Simulation summary

Q: What does HSE06+D3(BJ) give for a Se vacancy with added 2 H near the interface of amorphous HfO2 on monolayer WSe2 (z = 1.6 Å into the WSe<sub>2</sub> monolayer, with z = 0 at interface 1) (remark: one site in one model; shallow levels aren't counted)?
A: The charge state of lowest formation energy for E<sub>F</sub> at the WSe<sub>2</sub> monolayer VBM is 2 e and the charge state with the lowest formation energy for E<sub>F</sub> at the CBM of ML WSe<sub>2</sub> is -1 e.